Simulation summary

Calculations on thermal ALD of rhodium films on Rh(100) from the β-diketonate precursor Rh(acac)(CO)₂ with H₂O as the second reactant (doses: 10 Pa for 2 s then 100 Pa for 10 s, with 5 s purges, acac: acetylacetonate) with a mean-field microkinetic model on r2SCAN+rVV10//rev-vdW-DF2 (worse than guessing on published processes) (remark: this model missed its lab check; the model has no sink for the precursor's carbon, so any that stays limits growth; saturation is unsure, as dense layers rebuild the surface; self-limited growth) yield a net Rh growth per cycle (300 °C) of 3.2 atoms/nm² and a net Rh growth per cycle (400 °C) of 4.1 atoms/nm².